Formula & Space group & System & Theory & Remark & Result \\
\hline
Sc4CoRh2 & R-3m & - & r2SCAN with spin–orbit coupling & - & magnetocrystalline anisotropy constant 0.11 MJ/m³; magnetic anisotropy ΔE 0.088 meV per magnetic atom \\
TaSe2/1L BiOCl & - & - & r2SCAN+rVV10 with HSE06 band edges & this method failed a lab check: a barrier's change between two contacts, against spectra & electron injection barrier 0.791 eV \\
Ba3CrN3 & P63/m, no. 176 & neutral N monovacancy, nitrogen chemical potential at its upper limit & r2SCAN & - & defect formation enthalpy ΔHf 3.34 eV \\
Ca2Bi2Se5 & P-3m1, no. 164 & p-type carriers & r2SCAN with spin–orbit coupling & The undoped crystal's own electrons and holes change the coefficient by 10 μV/K or more up to 10¹⁸ per cm³ at 600 K and up to 10¹⁹ at 900 K, and the second set's often at heavier doping and lower temperature too. Those values, of which some even have their sign reversed, hang on the gap, and on giving electrons and holes the same relaxation time. r2SCAN usually makes a gap too narrow. HSE06 gives these bands a gap of 0.72 eV & maximum PF/τ at 900 K 9.3 ×10¹⁰ W/(m K² s) \\
Ti3Cu3O & Fd-3m & - & r2SCAN & - & lowest plasmon excitation energy 9.63 eV \\
SrSeO3 (strontium selenite) & P21/m, no. 11 & Ni at the Sr position, growth conditions most conducive to defect formation & r2SCAN with HSE06 band edges & - & charge-state +2 formation energy (EF at the VB maximum) 1.04 eV; charge-state +1 formation energy (EF at the VB maximum) 0.78 eV \\
Eu3Co2H12 & P-3m1, no. 164 & - & r2SCAN+U & - & magnetic ordering (Curie) temperature 23 K; mean-field critical temperature 33 K; paramagnetic Curie temperature θp 32 K; bandwidth of the spin-wave dispersion 4.5 meV; quadratic spin-wave dispersion coefficient 6.2 meV Å²; exchange stiffness 0.31 pJ/m \\
CoPdTe6 & P-1, no. 2 & - & r2SCAN & - & formation energy from the elements -0.10 eV/atom \\
TaW & C2/m, no. 12 & - & r2SCAN & - & real part of the relative permittivity at 633 nm -0.88 \\
Cs8I4Br3 & C2/m & - & r2SCAN+rVV10 & - & average volume per atom 55.9 Å³ per atom \\
LiBeN & P21/c, no. 14 & Gd at the Li position, growth conditions most conducive to defect formation & r2SCAN with HSE06 band edges & further charges may be stable & formation energy (EF = Eg/2) 1.49 eV \\
MgCdGe2As4 & I-4, no. 82 & As monovacancy & DD-RSH-CAM & - & (+/0) level relative to the valence band maximum 0.46 eV; (+/0) level's depth below the conduction band minimum 0.79 eV; (0/−) level relative to the valence band maximum 0.49 eV; (0/−) level's depth below the conduction band minimum 0.75 eV \\
CuFe2(AsO4)2(OH)2 & P-1, no. 2 & calculated at 300 K & r2SCAN+U & - & a-axis phonon thermal conductivity κph 4.6 W/(m K); lattice thermal conductivity κl in the b direction 6.1 W/(m K); lattice thermal conductivity along the c axis 4.9 W/(m K) \\
LaYCo8B2 & P6/mmm & - & r2SCAN & - & La atomic magnetic moment μ(La) -0.20 μB; Y atomic magnetic moment μ(Y) -0.22 μB; B atomic magnetic moment μ(B) -0.08 μB \\
Ti2CrGa & P4/mmm & - & r2SCAN with spin–orbit coupling & - & magnetocrystalline anisotropy constant 0.0090 MJ/m³; magnetic anisotropy ΔE 0.0033 meV per magnetic atom \\
CsRb2NpBr8 & P2/m, no. 10 & - & HSE06 & - & computed electronic band gap 1.23 eV \\
LaPdP & P63/mmc, no. 194 & - & r2SCAN with spin–orbit coupling & The undoped crystal's own electrons and holes change the coefficient by 10 μV/K or more up to 10²⁰ per cm³ at 300 K, up to 10²¹ at 600 K and up to 10²¹ at 900 K, and the second set's often at heavier doping and lower temperature too. Those values, of which some even have their sign reversed, hang on the overlap, and on giving electrons and holes the same relaxation time. r2SCAN can close a real gap. HSE06 gives these bands no gap & intrinsic S at 600 K -6 uV/K; intrinsic S at 900 K -6 uV/K \\
4H-AlN & P63mc & - & r2SCAN & signs depend on the cell's orientation & Pockels coefficient r13 0.53 pm/V; Pockels coefficient r51 0.42 pm/V \\
Ir2Ta9S6 & P-62m, no. 189 & 193Ir nuclear gamma resonance (NGR) spectrum & r2SCAN & - & electric quadrupole splitting at the iridium nucleus 4.17 mm/s; principal EFG component Vzz at the Ir site 27.1 ×10²¹ V/m²; EFG asymmetry (Ir) 0.00 \\
cubic Rb2O(100)/SiC(100) (F-43m) & - & - & r2SCAN+rVV10 & - & shortest interfacial contact distance 2.95 Å \\
HfNbNi2Si4 & P4mm, no. 99 & - & r2SCAN with spin–orbit coupling & - & Hf orbital magnetic moment (spin quantization axis along c) 0.001 μB; Nb orbital magnetic moment (spin quantization axis along c) 0.009 μB; mL(Hf) with spins along the a direction -0.013 μB \\
Pd (palladium) & R-3m, no. 166 & - & r2SCAN with spin–orbit coupling & - & magnetocrystalline anisotropy constant -2.29 MJ/m³; magnetic anisotropy ΔE -0.21 meV per magnetic atom \\
Sb2O5 (antimony pentoxide) & C2/c, no. 15 & p-type carriers & HSE06 with spin–orbit coupling & - & thermoelectric power (TEP) at 600 K with doping of 1e+18 per cubic centimetre 824 uV/K; thermoelectric power (TEP) at 600 K with doping of 1e+19 per cubic centimetre 626 uV/K; thermoelectric power (TEP) at 600 K with doping of 1e+20 per cubic centimetre 429 uV/K; thermoelectric power (TEP) at 600 K with doping of 1e+21 per cubic centimetre 240 uV/K \\
La4PtCu3 & Pmm2, no. 25 & - & r2SCAN & - & principal EFG component Vzz at the Pt site 17.7 ×10²¹ V/m²; EFG asymmetry (Pt) 0.91 \\